Simulation summary

* kyawthuite (BiSbO$_{4}$), neutral bismuth on the antimony site (Bi$_\text{Sb}$), relative to the pure elements, supercell of 36 atoms: DFT-r2SCAN defect formation energy 2.82 eV
* ordered Hf$_{0.4}$Zr$_{0.2}$Ti$_{0.4}$N (C2/m), neutral hafnium on the titanium site (Hf$_\text{Ti}$), relative to the pure elements, supercell of 30 atoms: AM05 (remark: doubtful: it includes the strain energy of another functional's geometry) defect formation energy -0.36 eV